HSE06 gives MgNi₃(101̄0) surface (P6₃/mmc) (8.9 Å thin film) a density of electronic states g(E) within roughly 0.2 eV on either side of the Fermi level of 0.218 states/eV per atom, a near-EF spin polarization of 3.39 % and a maximum atom-resolved spin moment of 0.970 μ_B.
HSE06 gives a neutral N interstitial in Ga7N2P3As2 (P1) (28-atom cell, from the pure elements) (remark: doubtful: it includes the strain energy of another functional's geometry) a formation energy of 2.06 eV.
r2SCAN+rVV10 gives TiMnSe₄ (C2/m) a mean interlayer spacing ⟨d⟩ of 5.994 angstrom.
r²SCAN gives MgHfPt₂Sb₂(110) surface (I4̄2d) (11.1 Å thin film) a surface energy per unit area of 1.34 J/m².
r²SCAN gives Zn substituting for Cd (site 2 of 4) in MgCd4S2Se3 (Cm) (1 in 12) a lattice parameter along the a axis of 7.284 angstrom, a b of 4.205 angstrom, a unit-cell edge length c of 17.43 angstrom, a mean distance between the dopant and its 4 nearest neighbours of 2.414 angstrom and an atomic volume change ΔΩ/Ω0 of -1.674 %.
PBEsol gives YCuBi₂ (P4/nmm) a bulk elastic modulus of 71 GPa.
PBEsol predicts that a (101) film of Ra2TeH2 (about 8 Å thick (on the ordered crystal's own axes), with Cl for the outermost H) has an ionization potential (IP) of 3.57 eV.
PBEsol predicts that MnFe₇ (P4/mmm) has a density of electronic states g(E) within roughly 0.4 eV on either side of the Fermi level of 1.046 states/eV per atom, a near-EF spin polarization of 40.90 % and a maximum atom-resolved spin moment of 2.288 μ_B.